First-principles data

Q: What does r²SCAN give for Co1 Ge1 Mn1 [P-62m]?
A: The density is 7.86 g/cm³, the energy above competing phases is -5 meV/atom, the cohesive energy is 4.18 eV/atom and the states at Fermi level is 0.27 per eV per atom.